Simulation summary

Q: What does DFT (r2SCAN) give for the point defect Ta$_{\mathrm{W}}$ in a sheet of WMoS$_3$Te (dopant: Ta, 25%)?
A: The height between the outermost atoms is 3.487 Å, the mean distance from the doped site to its 4 nearest neighbours is 2.437 Å and the change in area per atom is 1.871 %.

Task: estimate the DFT-PBE result for a neutral Zr vacancy in a sheet of ZrTe5 (36-atom cell).
Answer: height between the outermost atoms 5.428 Å, mean outward shift of the defect site's first shell of neighbours -0.131 Å and largest shift of a host atom 0.624 Å

Task: estimate the DFT (r2SCAN) result for the neutral point defect Bi$_{\mathrm{Te}}$ (site 7 of 9) in a sheet of Bi$_5$SbTe$_9$ (supercell size: 30 atoms).
Answer: height between the outermost atoms 7.770 Å, mean outward shift of the defect site's first shell of neighbours -0.097 Å and largest shift of a host atom 0.133 Å

Task: estimate the DFT-PBE result for the neutral point defect v$_{\mathrm{Te}}$ (next to 1 Sb and 2 Sc) in a sheet of Bi$_2$ScSbSe$_2$Te$_4$ (supercell size: 20 atoms).
Answer: height between the outermost atoms 7.232 Å, mean outward shift of the defect site's first shell of neighbours -0.045 Å and largest shift of a host atom 0.412 Å

Q: What does DFT-PBEsol give for the neutral point defect Ti$_{\mathrm{Cl}}$ in a sheet of TiAsCl (supercell size: 36 atoms)?
A: The height between the outermost atoms is 3.452 Å, the mean outward shift of the defect site's first shell of neighbours is 0.758 Å and the largest shift of a host atom is 0.760 Å.

Task: estimate the DFT-PBEsol result for the neutral point defect S$_{\mathrm{Se}}$ in a sheet of In$_2$SeS (supercell size: 36 atoms).
Answer: height between the outermost atoms 5.278 Å, mean outward shift of the defect site's first shell of neighbours -0.021 Å and largest shift of a host atom 0.030 Å

Q: What does DFT-PBEsol give for the neutral point defect v$_{\mathrm{Te}}$ in a sheet of CuTe (copper monotelluride) (supercell size: 32 atoms)?
A: The height between the outermost atoms is 4.139 Å, the mean outward shift of the defect site's first shell of neighbours is 0.107 Å and the largest shift of a host atom is 0.926 Å.

Task: estimate the DFT-PBE result for the point defect In$_{\mathrm{Ge}}$ in a sheet of SnGeSe$_4$ (dopant: In, 25%).
Answer: height between the outermost atoms 3.255 Å, mean distance from the doped site to its 6 nearest neighbours 2.780 Å and change in area per atom 0.580 %

Q: What does DFT-PBEsol give for the neutral point defect Se$_{\mathrm{Sb}}$ in a sheet of InSbSe$_3$ (supercell size: 20 atoms)?
A: The height between the outermost atoms is 6.596 Å, the mean outward shift of the defect site's first shell of neighbours is -0.135 Å and the largest shift of a host atom is 0.195 Å.

Q: What does PBE+D3(BJ) give for a sheet of BiVSe4 (P2/m) (2 layers)?
A: The height between the outermost atoms is 8.891 Å.

Q: What does DFT-PBEsol give for the neutral point defect Te$_{\mathrm{Sb}}$ in a sheet of ScGeSbTe$_4$ (supercell size: 28 atoms)?
A: The height between the outermost atoms is 10.75 Å, the mean outward shift of the defect site's first shell of neighbours is 0.082 Å and the largest shift of a host atom is 1.415 Å.

Task: estimate the DFT-PBE result for the neutral point defect v$_{\mathrm{Ge}}$ in a sheet of GeSb$_2$SeTe$_3$ (supercell size: 28 atoms).
Answer: height between the outermost atoms 11.04 Å, mean outward shift of the defect site's first shell of neighbours 0.058 Å and largest shift of a host atom 0.264 Å

Q: What does DFT-PBE give for a neutral S vacancy (next to 1 Bi and 2 Sb) in a sheet of BiSb3S3Te3 (20-atom cell)?
A: The height between the outermost atoms is 7.140 Å, the mean outward shift of the defect site's first shell of neighbours is 0.010 Å and the largest shift of a host atom is 0.139 Å.

Task: estimate the DFT (LDA) result for the neutral point defect v$_{\mathrm{S}}$ in a sheet of HfS$_2$ (hafnium disulfide) (supercell size: 36 atoms).
Answer: height between the outermost atoms 3.092 Å, mean outward shift of the defect site's first shell of neighbours 0.372 Å and largest shift of a host atom 0.373 Å

Q: What does DFT-PBEsol give for the point defect Al$_{\mathrm{Ge}}$ in a sheet of GeSe (germanium selenide) (dopant: Al, 25%)?
A: The height between the outermost atoms is 2.785 Å, the mean distance from the doped site to its 3 nearest neighbours is 2.667 Å and the change in area per atom is -3.284 %.

Q: What does DFT-PBEsol give for a neutral S vacancy in a sheet of WMo2S6 (36-atom cell)?
A: The height between the outermost atoms is 3.213 Å, the mean outward shift of the defect site's first shell of neighbours is -0.012 Å and the largest shift of a host atom is 0.087 Å.